Computed values

tetragonal Sc3Co2Pt [P4/mmm, no. 123] by r²SCAN -> real part of the dielectric function at 633 nm 3.9, imaginary part of the dielectric constant at a wavelength of 633 nm 16